compound	space group	system	functional	remark	depth of the highest filled level below the vacuum level [eV]
TiO2	P42/mnm	(111) surface, rutile-type structure, 15.3 Å slab, with a stepped cut in a cell of 5.46 × 10.69 Å at 102°	r2SCAN	may depend on the slab's thickness; the clean faces are a reconstruction, which may need heat to form; may be a surface state	7.92
cubic AlSb	F$\bar{4}$3m	(100) surface plane, 18.5 Å thick slab, stepped cut, 6.18 × 6.18 Å surface cell	r2SCAN	the clean faces are a reconstruction, which may need heat to form; may depend on the slab's thickness; may be a surface state	5.14